r²SCAN+rVV10 gives the band of the antisymmetric Hf-O stretch of O bonded to two Hf (one mode per cell) at the reacting site before the step (O)2HfCl2* + H2O → (O)2HfCl(OH)* + HCl (earlier: HfCl4 binds at O-H and loses Cl as HCl, then the grafted group loses Cl as HCl to another O-H) on HfO2(-111) (monoclinic, hydroxylated, terminal OH 2.3/nm², bridging OH 2.3/nm²) (cell area 1.3 nm²) an average length of the stretching bonds of 1.920 Å and a Cartesian harmonic force constant k coupling the two atoms along their bond of 21.0 eV/Å².
HSE06 predicts that a Mn_Si center in zinc blende GeSi (#216) (an ordered alloy, charge -2, spin 5/2, about Td symmetry, nucleus: Ge with 4 Si at 2.39 to 2.41 Å, 6.06 Å from the atom with the most spin, mean of 12 alike) has a ∫(ρ↑ − ρ↓) dV over the atom's Voronoi cell of 0.007 electrons, a l = 0 projected spin population in the atom's PAW sphere of 0.001 electrons and a local p-channel spin population (PAW-sphere projection) of 0.004 electrons.